First-principles data

* gaseous TaI2, name: tantalum diiodide: binary-encounter-Bethe (BEB) theory on Hartree-Fock orbitals with an ωB97M-V threshold (remark: not checked against measurements; Hartree-Fock's electronic state may differ from DFT's; a ground state's spin is unsure) electron-impact TICS at 8 eV 0.135 Å², electron-impact TICS at 10 eV 0.891 Å², electron-impact TICS at 12 eV 2.65 Å², electron-impact TICS at 15 eV 6.05 Å², electron-impact TICS at 20 eV 10.2 Å², electron-impact TICS at 30 eV 14.5 Å²
* gaseous HfCl2(OMe), name: dichloro(methoxo)hafnium: ωB97M-V//ωB97X-D3(BJ) hafnium 5d content of the orbital vacated by vertical electron removal 59 %, hafnium 6s content of the orbital vacated by vertical electron removal 34 %, share of the vertical-ionization hole orbital not accounted for by the isolated atoms' occupied shells 7 %, r_rms of the orbital vacated on vertical ionisation 1.6 Å
* RuCp2 adsorbed on GaN(0001), with OH on three in four of the top Ga atoms and H2O on the rest, intact molecule, surface coverage 0.95 nm^-2: r²SCAN+rVV10 (remark: the slab has an unscreened polarization field; the surface is metastable, as it has a lower form) distortion energy of the surface on adsorption 0.08 eV, distortion energy of the adsorbate, E_dist,ads 0.01 eV, interaction energy of the strained adsorbate and surface in the distortion/interaction analysis -0.66 eV, non-local van der Waals contribution to the adsorption energy -0.41 eV
* zincblende SiGe (space group F-43m), N substituting for Si (N(Si)), ordered alloy, charge state -1: r²SCAN (remark: such values missed their lab check; metastable, as the same atoms form a lower defect; one k-point can split like atoms by about 0.3 eV; the frozen core may make Si's shifts 10 to 20% too large) ΔE_B(Si 2p) relative to the perfect crystal (initial state, mean of 3 atoms 3.3 Å from the defect centre) -0.33 eV, ΔE_B(Si 2p) relative to the perfect crystal (initial state, mean of 6 atoms 3.9 Å from the defect centre) -0.12 eV, ΔE_B(Si 2p) relative to the perfect crystal (initial state, mean of 3 atoms 4.6 Å from the defect centre) -0.49 eV
* gas-phase dissociative electron attachment e⁻ + CuCl(PMe3) → Cu(PMe3) + Cl⁻: PBE0-D3(BJ)//ωB97X-D3(BJ) (remark: not checked against measurements) thermochemical threshold at 0 K 1.57 eV
* Ti2AlC (space group P63/mmc), O at a vacancy trap on the Ti sublattice, O coordinated by 3 Ti, one Al displaced from its lattice site onto the Ti sublattice, vacancy formation energy included, O from H2O releasing H2, elemental Ti reference: r²SCAN+rVV10 on rescaled r²SCAN geometries (remark: not checked against measurements) dissolution energy neglecting zero-point vibrations 2.30 eV, ZPE-corrected solution energy (ZPE from r2SCAN) 2.07 eV
* an isolated pair of neutral Nb and Xe atoms, lowest electronic state found, relative to the separate atoms: scalar-relativistic ωB97M-V (remark: not checked against measurements) energy relative to the separated atoms at R = 1.4 Å 62.67 eV, energy relative to the separated atoms at R = 1.5 Å 43.01 eV, energy relative to the separated atoms at R = 1.6 Å 29.63 eV, energy relative to the separated atoms at R = 1.8 Å 14.15 eV, energy relative to the separated atoms at R = 2 Å 6.554 eV, energy relative to the separated atoms at R = 2.2 Å 2.806 eV
* aqueous equilibrium [Co(SO4)(H2O)5] + SO4²⁻ ⇌ [Co(SO4)2(H2O)4]²⁻ + H2O, ligand, in any protonation state: sulfate: ωB97M-V/SMD//B3LYP-D4 with 12 explicit outer waters (remark: this method missed its lab check; the method's mean absolute error on like measurements is 1.8 log units) log K for binding at 25 °C 2.4, standard Gibbs free energy of reaction at 25 °C -13.6 kJ mol⁻¹
* copper disulphide (CuS2) (space group Pnnm), (111) single crystal, in-plane transport perpendicular to [10-1], fully diffuse surface scattering (p = 0): r²SCAN + a Boltzmann size-effect model (remark: not checked against measurements; its bulk resistivity comes from a calculation that missed its lab check) electrical resistivity as a 5 nm thin film at 295 K 41.0 uOhm cm, electrical resistivity as a 10 nm thin film at 295 K 32.8 uOhm cm, electrical resistivity as a 20 nm thin film at 295 K 28.8 uOhm cm
* the reaction NbF* + H* → Nb* + HF* on Si-terminated NbSi2(10-12): RPBE//rev-vdW-DF2 (remark: only an estimate, as no saddle converged; the top lies below the separated reactants or products) activation energy E_a (reference: reactants adsorbed separately) 2.18 eV
* low-density a-InGaZnO4 model with ρ = 4.75 g·cm⁻³, O atom (neighbours Ga at 1.83 Å (which has 3 O), In at 2.03 Å (5 O), Zn at 2.10 Å (4 O); 3.14 Å from the defect) at an O vacancy (charge 0; the missing O was bonded to 1 In, 1 Ga and 1 Zn; nearest metals In at 1.6 Å, Ga at 1.7 Å, Zn at 1.8 Å, In at 3.7 Å and Zn at 4.0 Å): LAK ΔSCF on r²SCAN geometries (remark: not checked against measurements; a learned potential made the glass) O 1s BE shift vs. mean O BE of the defect-free film -0.47 eV
* Si-O bond breaking by F⁻(aq) in SiO2 modeled as a Si(OSiH3)2(OH)-OSiH3 cluster, associative pathway, 3 additional explicit waters, etchant concentration 1 mol/L: DLPNO-CCSD(T)/CBS//B3LYP-D4 plus ωB97M-V/SMD solvation (remark: this method missed its lab check) Gibbs free energy barrier at 25 °C (largest rise from the reactants or any preceding minimum) 82.0 kJ mol⁻¹, log10 k (Eyring, per bond, k in s⁻¹, 25 °C, 1 M etchant) -1.6
* a-In–Ga–Zn–O with cation ratio In:Ga:Zn = 5:1:6, In atom (bonded to 5 O; 3.69 Å from the defect) at an O vacancy (charge +2; the missing O was bonded to 1 In, 1 Ga and 2 Zn; nearest metals Zn at 2.0 Å, Ga at 2.1 Å, In at 2.3 Å, Zn at 2.8 Å and Zn at 3.0 Å): HSE06 on r²SCAN geometries (remark: such values missed their lab check, which had only other elements; a learned potential made the glass) ¹¹⁵In C_Q 386 MHz
* [CrF3(H2O)3]⁰(aq), quartet state, octahedral geometry: ωB97M-V/SMD//B3LYP-D4 with no outer waters (remark: a structure keeps a stray imaginary mode) Cr IAO atomic charge 1.61 e, mean IAO ligand charge ⟨q(F)⟩ -0.70 e, average net charge per water ligand from IAO population analysis 0.16 e, IAO partial charge of the most positively charged hydrogen atom 0.441 e, spin population on Cr 2.84
* AlH2⁻ formation through loss of neutral SiH3 in DEA to gaseous AlH2(SiH3): r²SCAN-D4//ωB97X-D3(BJ) (remark: not checked against measurements) thermochemical threshold at 0 K 1.81 eV
* clean Mo(110) surface, reaction Hf(NMe2)4 → Hf(NMe2)3* + NMe2* (Hf(NMe2)4 = tetrakis(dimethylamido)hafnium) at a full inhibitor layer of acetylacetone (enol) (bound by Hacac → C5H7O2* + ½ H2; 3.3 per nm²), less one molecule per cell,, 1.54 nm² slab cell, gas phase at 10 Pa: transition-state theory on r²SCAN+rVV10 (remark: not checked against measurements; an unconfirmed saddle; with estimated vibrations) log10(A / s⁻¹) for the reaction from the adsorbed state at 250 °C 9.0, log10 of the forward rate constant from the adsorbed state (s⁻¹) at 250 °C -1.5
* bare TiN(100) versus amorphous SiO2 with 4.1 OH per nm², initial uptake of tricarbonyl(trimethylenemethane)ruthenium after the inhibitor pyrrole (100 Pa; a layer with a one-molecule gap in each cell wherever it stays), precursor at 10 Pa: transition-state theory on r²SCAN+rVV10 (no better than guessing on published processes) (remark: this method missed its lab check on sticking probabilities; first steps on ideal surfaces, not a film's selectivity; one patch of a glass that a learned potential made; the limits are for a further step that takes 1 s or no time; the reference surface relaxed to a lower form; the slab has a lower form; this approach missed its lab check on selectivity; uptake on SiO2 is rough; uptake on TiN(100) is rough) lower bound on log₁₀(r_TiN(100)/r_SiO2) at 150 °C -3.3, lower bound on log₁₀(r_TiN(100)/r_SiO2) at 250 °C -2.5, lower bound on log₁₀(r_TiN(100)/r_SiO2) at 350 °C -1.9, upper limit of the common logarithm of the ratio of the uptake rate on the (100) surface of TiN to that on SiO2 at 150 °C 7.6, upper limit of the common logarithm of the ratio of the uptake rate on the (100) surface of TiN to that on SiO2 at 250 °C 3.6, upper limit of the common logarithm of the ratio of the uptake rate on the (100) surface of TiN to that on SiO2 at 350 °C 5.3
* gaseous Ru(PhEt)(dmbd), name: (2,3-dimethylbutadiene)(ethylbenzene)ruthenium: ωB97M-V without VV10//ωB97X-D3(BJ) molecular dipole moment 2.43 D
* 4H-carborundum (space group P63mc), Se substituting for C (Se(C)), most stable geometry for each charge state: DD-r²SCAN (remark: not checked against measurements) algebraically smallest eigenvalue of P_ij, the elastic dipole tensor, in the 0 charge state (positive if the crystal expands) 19.7 eV, median of the three elastic dipole tensor eigenvalues for the defect with charge 0 (positive when the crystal tends to expand) 20.4 eV, largest principal value of the elastic dipole tensor in charge state 0 (positive for lattice expansion) 24.9 eV
* amorphous In-Ga-Zn oxide (In:Ga:Zn = 2:2:1), In atom (neighbours O at 2.13, 2.14, 2.16, 2.22 and 2.25 Å; H at 1.87 Å; nearest metal Ga at 3.07 Å; 1.87 Å from the defect) at interstitial H (charge -1; as H on metal; nearest metals In at 1.9 Å, In at 2.0 Å, In at 2.8 Å, In at 3.1 Å and In at 3.4 Å): LAK ΔSCF on r²SCAN geometries (remark: not checked against measurements; a learned potential made the glass; usually not the lowest form at this charge; without the cell's charged background, about 0.2 eV higher per unit of positive charge) In 3d BE shift vs. mean In BE of the defect-free film -0.58 eV
* platinum (Pt) (space group Fm-3m), one carbon atom captured by a single vacancy, C coordinated by 5 Pt, vacancy formation energy included, C from CH4 releasing H2: r²SCAN+rVV10 on rescaled r²SCAN geometries (remark: not checked against measurements; run without spin, though r2SCAN would give the crystal moments) dissolution energy neglecting zero-point vibrations 3.47 eV, ZPE-corrected solution energy (ZPE from r2SCAN) 2.91 eV
* elemental silicon (Si), substitutional Ta (Ta(Si)): r²SCAN with HSE06 band edges (remark: such peaks were too low in GaN) peak emission energy E_em for electron capture at charge +1 (if radiative) 0.40 eV
* Si dangling bond (backed by two Si and one O) near the interface of SiO2 on Si(001) (model 3), 0.7 Å into the Si from interface 2, total charge +1, reaction: Si-H → bare Si + H in a nearby bond: r²SCAN + transition-state theory with a kT/h prefactor (remark: one path at one site in one model; the same calculation in HSE06 missed its lab check) log10 of the backward rate constant in s⁻¹, including ZPE correction, at 125 °C 4.5, log10 of the backward rate constant in s⁻¹, including ZPE correction, at 400 °C 8.2
* SiF3-OSiH3 + NH4⁺/F⁻ (aqueous Si–O cleavage, SiO2 cluster model), 3 additional explicit water molecules, 1 M preassociated etchant, associative pathway: r²SCAN-D4/SMD//B3LYP-D4 (remark: this method missed its lab check) free energy of the Si–O bond-breaking transition state TS4 relative to the isolated reactants at 25 °C -3.0 kJ mol⁻¹, G(product complex) − G(separated reactants) at 25 °C -19.9 kJ mol⁻¹